Within r2SCANh, Zn2GaO2N (Cmc21) is found to have a heat of formation of -1.3 eV/atom.
Zn4InGaO7 (P63/mmc) was studied in r2SCAN meta-GGA, where its heat of formation equals -1.8 eV/atom.